Computed values

1. SnGeO4 in Cmmm, +2.4% uniaxial strain along [010]: PBE+D3 volume 11 Å³ per atom